[DFT (PBEsol)] YPt2 [Fd-3m]: density = 14.53 g/cm³, mean distance to the nearest neighbour = 2.840 Å, lattice constant a = 7.595 Å, mean distance from the Pt site to its 6 nearest neighbours = 2.685 Å [experiment: a = 7.594 Å (MgCu2 type (C15))]